Calculated properties

[DFT-HSE06] MgLaCu2Si2 (C2/m), neutral Mg-site vacancy, 24 atoms per supercell, pure elements as reference (remark: doubtful: it includes the strain energy of another functional's geometry): formation energy = 2.15 eV
[DFT (LDA)] Se2F (P1), Cl substituting for Se (site 4 of 4), 12.5% Cl doping (remark: doubtful): net spin moment of the cell = 0.237 μB, largest spin moment on one atom = 0.060 μB
[DFT-PBEsol] CeIr2Ge2(100) surface (P4/nmm), 8.4 Å thick film: work function = 4.30 eV
[evGW@r²SCAN] iridium pernitride (IrN2) (P2_1/c), Nb substituting for Ir, 12.5% Nb doping: calculated widest gap near the Fermi level = 0.718 eV, calculated gap between filled and empty levels = 0.718 eV